First-principles data

compound, system, method, remark, oxygen-17 isotropic hyperfine coupling (HFC) [MHz], principal ¹⁷O HFCC (smallest in magnitude) [MHz], ¹⁷O hyperfine coupling Ayy (intermediate-magnitude principal value) [MHz], principal value of A(¹⁷O) with the largest magnitude [MHz]
amorphous In-Ga-Zn-O (In:Ga:Zn = 2:1:1), "O atom (neighbours Ga at 1.86 Å (which has 4 O), Ga at 1.93 Å (5 O), In at 2.20 Å (4 O); 3.37 Å from the defect) at an O vacancy (charge +1; the missing O was bonded to 2 In and 1 Ga; nearest metals In at 2.0 Å, In at 2.1 Å, Ga at 2.8 Å, Zn at 3.7 Å and Ga at 3.8 Å)", HSE06 on r²SCAN geometries, not checked against measurements; a learned potential made the glass; this form is never the stable one in HSE06, -43.1, -33.2, -33.4, -62.7
amorphous In-Ga-Zn-O (In:Ga:Zn = 1:3:2), "O atom (neighbours Ga at 1.87 Å (which has 4 O), Ga at 1.95 Å (5 O), In at 2.25 Å (5 O); H at 2.21 Å; 2.21 Å from the defect) at interstitial H (charge 0; as H on metal; nearest metals Zn at 1.9 Å, In at 2.2 Å, Ga at 2.2 Å, Ga at 3.1 Å and Ga at 3.3 Å)", HSE06 on r²SCAN geometries, a learned potential made the glass; the structure isn't a minimum in HSE06; this form is never the stable one in HSE06, -41.1, -18.8, -18.9, -85.6
a-InGaO (In:Ga = 1:5), "O atom (neighbours Ga at 1.83 Å (which has 3 O), Ga at 1.91 Å (5 O), Ga at 1.93 Å (5 O); 2.63 Å from the defect) at an O vacancy (charge +1; the missing O was bonded to 4 Ga; nearest metals Ga at 1.9 Å, Ga at 2.2 Å, Ga at 2.3 Å, Ga at 2.4 Å and Ga at 3.5 Å)", LAK on r²SCAN geometries, not checked against measurements; a learned potential made the glass; it may ionize in a larger cell; this form is never the stable one in HSE06, -78.0, -68.0, -69.0, -96.0
amorphous In-Ga-Zn-O (In:Ga:Zn = 2:3:1), "O atom (neighbours Ga at 1.85 Å (which has 4 O), Ga at 2.01 Å (5 O), In at 2.15 Å (6 O); 2.48 Å from the defect) at an O vacancy holding one H (charge 0; as H on metal; the missing O was bonded to 1 In and 2 Ga; nearest metals In at 1.8 Å, Ga at 1.9 Å, Ga at 2.4 Å, Zn at 2.8 Å and In at 3.0 Å)", HSE06 on r²SCAN geometries, not checked against measurements; a learned potential made the glass; this form is never the stable one in HSE06, -21.9, -14.4, -14.8, -36.6